Simulation summary

Crystal & Space group & Case & Theory & Remark & Result \\
\hline
vanadium trialuminide & I4/mmm & O at an interstitial site, tetragonal D0_22-ordered, space group I4/mmm (No. 139) & r2SCAN + defect scattering theory & not checked against measurements; only the initial slope, as a whole at.% may add far less & residual resistivity in the dilute limit (averaged over directions) 35.2 μΩ cm per at.%; residual resistivity in the dilute limit (along a) 18.4 μΩ cm per at.%; residual resistivity in the dilute limit (along c) 68.9 μΩ cm per at.% \\
Mn at the Σ3 (111)[1-10] symmetric tilt grain boundary in bcc Mo & - & substituting for Mo, 2.91 solute atoms per nm² & PBEsol + Landauer transport & the same calculation in r2SCAN missed its lab check on pure metals' clean boundaries; what a magnetic solute adds depends strongly on the functional; the functionals differ on the solute's moment; may not be converged; its magnetic state is unsure & specific resistance of one spin channel alone (spin up) 1.64 fΩ m²; specific resistance of one spin channel alone (spin down) 1.64 fΩ m² \\
Al-terminated RuAl(100) surface with one Al atom at 5.8 Å depth replaced by Zr & - & - & r2SCAN+rVV10 on rescaled rev-vdW-DF2 geometries & the same calculation in rev-vdW-DF2 missed its lab check on pure metals & substitution energy (Zr taken from solid Zr, Al returned to solid Al) -0.07 eV \\
amorphous In-Ga-Zn oxide (In:Ga:Zn = 2:2:1) & - & Ga atom (bonded to 4 O; 3.63 Å from the defect) at interstitial H (charge +1; as a hydroxyl; nearest metals Zn at 2.4 Å, In at 2.6 Å, In at 2.7 Å, Zn at 2.8 Å and Ga at 2.9 Å) & HSE06 on r2SCAN geometries & such values missed their lab check; a learned potential made the glass & quadrupole coupling C_Q of ⁷¹Ga -14.6 MHz \\